orthorhombic Rb$_{2}$Au$_{2}$SeTe (Amm2) was studied in SG4 (remark: doubtful: the cells may differ in a second way, such as a distortion that only some of them made, so their differences needn't come from the stated change), where its calculated lowest direct band-gap energy E$_{dir}$ equals 1.905 eV. an orthorhombic CaZrO$_{3}$(010) slab (Cmcm) (film thickness 5.2 Å) was studied in HISS, where its calculated lowest direct band-gap energy E$_{dir}$ equals 3.398 eV. a trigonal Cs$_{2}$PdTeO$_{6}$(11$\bar{2}$0) slab (P$\bar{3}$m1) (film thickness 12.8 Å) was studied in HSE06 hybrid DFT, where its calculated lowest direct band-gap energy E$_{dir}$ equals 3.547 eV. a monoclinic Ga$_{3}$Al$_{2}$N$_{2}$Sb$_{3}$(010) slab (Cm) (film thickness 3.8 Å) was studied in HSE06 hybrid DFT, where its calculated lowest direct band-gap energy E$_{dir}$ equals 2.253 eV. A 2D sheet of orthorhombic SnO (Pca2$_{1}$) (N = 2 layers) was studied in r2SCAN+SOC, where its calculated lowest direct band-gap energy E$_{dir}$ equals 2.501 eV. Measurements on bulk SnO (P4/nmm) find a smallest direct gap of 2.27 eV. a trigonal Ga$_{3}$NPSb(11$\bar{2}$0) slab (P3m1) (film thickness 7.5 Å) was studied in DFT (PBEsol), where its calculated lowest direct band-gap energy E$_{dir}$ equals 0.418 eV. Within HSE06 hybrid DFT, an orthorhombic Ti$_{2}$N$_{2}$S(010) slab (Cmc2$_{1}$) (film thickness 5.9 Å) is found to have a calculated lowest direct band-gap energy E$_{dir}$ of 2.845 eV. an orthorhombic PbSn$_{2}$S$_{2}$Se(110) slab (Cmc2$_{1}$) (film thickness 17.0 Å) was studied in DFT (PBEsol) (remark: doubtful: the cells may differ in a second way, such as a distortion that only some of them made, so their differences needn't come from the stated change), where its calculated lowest direct band-gap energy E$_{dir}$ equals 0.828 eV. Within HSE06 hybrid DFT, the (11-20) surface of Ge4S2SeTe (R3m) (7.8 Å film) is found to have a calculated lowest direct band-gap energy E$_{dir}$ of 1.630 eV. an orthorhombic MgCd$_{2}$STe$_{2}$(010) slab (Imm2) (film thickness 19.9 Å) was studied in HISS, where its calculated lowest direct band-gap energy E$_{dir}$ equals 2.431 eV. Within HSE06+D3, InSiTe3 (P-31m) is found to have a calculated lowest direct band-gap energy E$_{dir}$ of 1.325 eV. A 2D sheet of alpha-ZrI$_{2}$ (N = 2 layers) was studied in HSE06+D3, where its calculated lowest direct band-gap energy E$_{dir}$ equals 0.856 eV. In experiments on bulk ZrI2 (α (β-MoTe2 type), P21/m), the band gap is 0.1 eV (approximate, electrical). a tetragonal MgBi$_{2}$O$_{6}$(001) slab (P4$_{2}$/mnm) (film thickness 19.6 Å) was studied in HISS+SOC, where its calculated lowest direct band-gap energy E$_{dir}$ equals 2.403 eV. In experiments on bulk MgBi2O6 (trirutile, P42/mnm), the band gap is 1.61 eV. Within HISS, the NaLiZnSe2 (110) surface (C2/m) (7.6 Å thin film) is found to have a calculated lowest direct band-gap energy E$_{dir}$ of 3.596 eV. Within BLYP, orthorhombic RbHS (Cmcm) is found to have a calculated lowest direct band-gap energy E$_{dir}$ of 3.045 eV. a monoclinic IrInO$_{4}$(001) slab (P2/c) (film thickness 5.3 Å) was studied in HSE06 hybrid DFT (remark: doubtful), where its calculated lowest direct band-gap energy E$_{dir}$ equals 1.141 eV.